When ZnAl2SnN4 in Pm is calculated with RPA@r2SCAN, the formation energy is -0.8 eV per atom.

We ran HSE06@PBE on PbZnSeTe in P3m1 (on the lattice of PbCdSeTe) and found that its calculated smallest direct gap is 1.367 eV.

When CaCu2O3 in Pmmn, #59 (uniaxial [100] strain of +1.5%) is calculated with r2SCAN meta-GGA, the density of states within about 0.4 eV of the Fermi level is 0.281 states/eV per atom, the energy relative to the unstrained cell is 1.220 meV/atom and the uniaxial stress, positive in tension is 2.206 GPa.

We ran r2SCAN meta-GGA on Zr6SiSb2 in P-62m, #189 and found that its volume is 22 Å³ per atom.

When SrGaP2O8 in C2/m is calculated with MACE-MPA-0 (machine-learned potential), the bulk modulus is 63 GPa.

When Mg2SbN3 in C2/c, #15 is calculated with PET-OMat-S (machine-learned potential), the shear modulus (Hill average) is 60.90 GPa, the Young's modulus (Hill average) is 155.8 GPa, the Poisson's ratio (Hill average) is 0.279, the longitudinal speed of sound in a polycrystal is 6.651 km/s, the transverse speed of sound in a polycrystal is 3.681 km/s and the elastic Debye temperature is 518.2 K.

When RuAgF6 in P-31c, #163 (under an applied pressure of 20 GPa) is calculated with HSE06 hybrid DFT, the magnetic moment is 0.4 μB per atom.

When Cd2AuGaSe4 in I-42m, #121 is calculated with PET-MAD-S 1.6 (machine-learned potential) (remark: without LO-TO splitting), the highest zone-center phonon is 231 cm⁻¹.

We ran HSE06 hybrid DFT on LuNiGa5 in P4/mmm, #123 (+3% (001) biaxial strain) and found that its volume is 18 Å³ per atom.

When Ca2CrO3Br in P4/nmm, #129 is calculated with HSE06+D3(BJ) (remark: not the ground state; doubtful), the hole mass (harmonic mean over directions) is 5.135 m_e.

When C14H14Cl2N2OZn in P-1, #2 is calculated with HSE06+D3(BJ) (remark: doubtful: the cell isn't fully relaxed), the calculated band gap is 2.8 eV.

We ran optB88-vdW on V3Pt5 in P4/mmm and found that its volume is 15 Å³ per atom.